DFT results

Within r2SCAN-L, TiPdSi (space group P63mc) is found to have an average volume per atom of 15.3 Å^3/atom. CdHg₂STe₃Zn (space group Amm2) was studied in PET-OMat-S (machine-learned potential), where its lowest zone-centre optic mode frequency (negative when imaginary) equals 19.51 cm-1.